Relaxed structures from a DFT study of the ligand transfer F* + SiCl4 → Cl* + SiFCl3, which hands Cl to a top Ca atom (originally bonded to 7 F) on CaF2(111)

They can include metastable forms and reference structures, such as a clean host or a free molecule. Learned potentials proposed many of the starting structures, and made any amorphous part.

A slab (Ca36Cl4F72Si), relaxed in r2SCAN+rVV10 with the first 24 atoms held:
113
Lattice="13.2681 0 0 6.634 11.4905 0 0 0 25" pbc="T T F"
F -0.001 0 6.001
F 6.634 0 6
F 3.317 1.915 6
F 9.951 1.915 6.002
F 6.633 3.83 6.001
F 13.267 3.83 6.002
F 3.317 5.744 6
F 9.951 5.745 6
F 6.634 7.66 6.001
F 13.268 7.66 6.001
F 9.951 9.575 6.001
F 16.585 9.576 6.002
Ca 2.211 -0.001 6.802
Ca 8.845 0 6.802
Ca 5.528 1.914 6.802
Ca 12.162 1.915 6.802
Ca 2.211 3.83 6.802
Ca 8.845 3.83 6.802
Ca 5.528 5.745 6.802
Ca 12.162 5.745 6.802
Ca 8.845 7.66 6.802
Ca 15.479 7.66 6.802
Ca 5.528 9.575 6.802
Ca 12.162 9.575 6.802
F 1.109 1.911 7.583
F 7.744 1.922 7.588
F 4.426 3.829 7.585
F 11.059 3.827 7.585
F 14.375 5.739 7.588
F 7.743 5.753 7.594
F 11.054 7.667 7.608
F 17.683 7.659 7.586
F 7.736 9.57 7.598
F 14.364 9.575 7.599
F 11.062 11.488 7.602
F 17.688 11.489 7.583
F 5.535 1.919 9.134
F 12.172 1.901 9.128
F 2.222 3.812 9.131
F 8.855 3.854 9.134
F 5.531 5.748 9.127
F 12.158 5.757 9.13
F 15.456 7.664 9.134
F 18.78 9.571 9.133
F 8.855 11.48 9.131
F 15.47 11.484 9.128
F 8.853 7.665 9.153
F 12.157 9.573 9.158
Ca 1.115 1.9 9.911
Ca 7.748 1.93 9.91
Ca 4.431 3.83 9.915
Ca 11.068 3.829 9.905
Ca 14.37 5.737 9.912
Ca 7.746 5.763 9.933
Ca 17.67 7.658 9.909
Ca 7.736 9.565 9.931
Ca 14.351 9.575 9.946
Ca 11.069 11.484 9.943
Ca 17.685 11.483 9.91
Ca 11.054 7.675 9.966
F 6.648 0.025 10.719
F 3.343 1.882 10.726
F 9.953 1.911 10.674
F 13.274 3.827 10.677
F 6.648 3.857 10.711
F 16.578 5.741 10.683
F 9.986 5.762 10.743
F 13.251 7.638 10.749
F 6.603 7.662 10.705
F 9.937 9.597 10.748
F 16.54 9.575 10.72
F 6.649 11.462 10.707
F 14.37 1.919 12.208
F 7.766 1.957 12.23
F 4.419 3.842 12.221
F 11.078 3.783 12.213
F 14.392 5.712 12.238
F 17.642 7.653 12.226
F 17.701 11.488 12.209
F 7.772 5.809 12.265
F 7.739 9.502 12.292
F 14.269 9.574 12.315
F 11.129 11.43 12.337
F 11.043 7.754 12.384
Ca 3.33 1.933 13.043
Ca 9.984 1.912 13.014
Ca 13.293 3.778 13.018
Ca 6.652 3.874 13.041
Ca 3.307 5.721 13.03
Ca 16.551 9.574 13.039
Ca 19.875 11.481 13.035
Ca 6.713 0.116 13.064
Ca 10.003 5.658 13.061
Ca 13.304 7.56 13.092
Ca 6.511 7.652 13.051
Ca 9.875 9.668 13.108
F 2.153 0.073 13.747
F 8.91 0.026 13.758
F 12.173 1.894 13.823
F 5.539 1.987 13.781
F 2.219 3.81 13.826
F 8.869 3.806 13.803
F 12.187 5.644 13.752
F 5.489 5.734 13.806
F 15.491 7.637 13.81
F 18.735 9.581 13.801
F 12.267 9.628 14.159
Cl 8.783 7.582 14.648
F 10.468 10.12 15.467
Cl 12.679 7.764 16.007
Si 11.957 9.722 15.968
Cl 13.339 11.275 16.013
Cl 11.445 9.783 17.99

A slab (Ca36Cl4F72Si), relaxed in r2SCAN+rVV10 with the first 24 atoms held:
113
Lattice="13.2681 0 0 6.634 11.4905 0 0 0 25" pbc="T T F"
F -0.001 0 6.001
F 6.634 0 6
F 3.317 1.915 6
F 9.951 1.915 6.002
F 6.633 3.83 6.001
F 13.267 3.83 6.002
F 3.317 5.744 6
F 9.951 5.745 6
F 6.634 7.66 6.001
F 13.268 7.66 6.001
F 9.951 9.575 6.001
F 16.585 9.576 6.002
Ca 2.211 -0.001 6.802
Ca 8.845 0 6.802
Ca 5.528 1.914 6.802
Ca 12.162 1.915 6.802
Ca 2.211 3.83 6.802
Ca 8.845 3.83 6.802
Ca 5.528 5.745 6.802
Ca 12.162 5.745 6.802
Ca 8.845 7.66 6.802
Ca 15.479 7.66 6.802
Ca 5.528 9.575 6.802
Ca 12.162 9.575 6.802
F 4.424 0.005 7.592
F 1.107 1.913 7.592
F 7.74 1.916 7.588
F 4.422 3.831 7.59
F 11.059 3.826 7.59
F 7.742 5.75 7.598
F 14.373 5.744 7.587
F 11.051 7.659 7.597
F 17.686 7.66 7.59
F 7.743 9.571 7.599
F 14.372 9.575 7.588
F 17.691 11.489 7.589
F 8.844 0 9.13
F 5.535 1.929 9.137
F 12.172 1.9 9.136
F 2.212 3.829 9.132
F 8.844 3.832 9.132
F 5.531 5.745 9.132
F 12.159 5.745 9.132
F 15.464 7.66 9.133
F 5.532 9.573 9.133
F 12.157 9.577 9.132
F 8.845 11.487 9.137
F 8.845 7.661 9.154
Ca 4.426 0.013 9.923
Ca 1.114 1.907 9.929
Ca 7.744 1.921 9.92
Ca 4.424 3.835 9.925
Ca 11.062 3.819 9.912
Ca 14.367 5.744 9.916
Ca 7.744 5.753 9.938
Ca 11.047 7.66 9.935
Ca 17.68 7.66 9.912
Ca 7.744 9.566 9.941
Ca 14.365 9.578 9.918
Ca 17.693 11.483 9.92
F 6.636 0.005 10.703
F 3.32 1.921 10.714
F 9.954 1.908 10.699
F 13.272 3.824 10.7
F 6.648 3.853 10.732
F 9.963 5.721 10.717
F 16.581 5.745 10.699
F 6.606 7.657 10.718
F 13.238 7.665 10.721
F 9.967 9.597 10.722
F 16.58 9.576 10.698
F 6.646 11.465 10.735
F 7.748 1.916 12.242
F 11.076 3.792 12.244
F 14.362 5.756 12.229
F 17.647 7.666 12.245
F 14.373 9.579 12.239
F 17.687 11.483 12.245
F 4.448 0.039 12.263
F 1.109 1.911 12.259
F 4.427 3.837 12.251
F 7.777 5.809 12.292
F 10.984 7.653 12.289
F 7.773 9.499 12.293
Ca 6.651 0.02 13.04
Ca 9.958 1.891 13.037
Ca 13.281 3.814 13.032
Ca 16.558 5.749 13.032
Ca 13.256 7.655 13.043
Ca 16.557 9.579 13.037
Ca 3.33 1.955 13.072
Ca 6.645 3.846 13.056
Ca 9.999 5.657 13.056
Ca 6.535 7.659 13.057
Ca 10.009 9.644 13.052
Ca 6.632 11.472 13.059
F 2.219 0.003 13.782
F 5.56 1.936 13.848
F 12.165 1.897 13.841
F 8.857 3.793 13.821
F 15.462 3.87 13.809
F 5.491 5.741 13.818
F 12.187 5.717 13.818
F 15.454 7.663 13.84
F 12.202 9.586 13.816
F 18.754 9.582 13.829
F 15.479 11.489 13.845
Cl 8.841 7.647 14.67
F 2.936 1.802 15.63
Cl 0.588 0.146 16.37
Cl 10.421 10.574 16.352
Si 2.533 0.632 16.622
Cl 2.769 1.378 18.48
